Simulation summary

CsAuHgO₂ in Cmme by HSE06 => theoretical Eg 2.0 eV
TaAs₂ (tantalum diarsenide) in C2/m by SOGGA => cell volume per atom 17 Å³ per atom
Fe₄PtPd₃ in C2/m by WC => theoretical Eg 0.0 eV
high-temperature tetragonal La₂NiO₄ by r2SCAN => largest on-site spin moment 1.533 Bohr magnetons; vs observed: La2NiO4 (phase not stated): ordered moment = 1.68 μB (for Ni, neutron diffraction)